Simulation summary

FeTa2B2 (P4/mbm) / PBEsol+DMFT / largest lasting magnetic moment of any d shell in the paramagnetic regime: 1.402 μB / max. instantaneous d moment: 2.068 μB
rock-salt scandium monosulfide, Cu_Sc defect, sublattice concentration 1/16 / AM05 (remark: doubtful: it includes the strain energy of another functional's geometry) / substitution energy: 2.70 eV
(010) ordered Ga0.6Al0.4P0.8Sb0.2 surface (Imm2), 7.9 Å slab / BLYP / valence band maximum below the vacuum level: 4.38 eV
NiGe2 (nickel digermanide) (Fm-3m), (111) face, 13.1 Å slab / DFT (PBEsol) / electronic DOS in a window of about ±0.2 eV centered on the Fermi energy: 0.460 states/eV per atom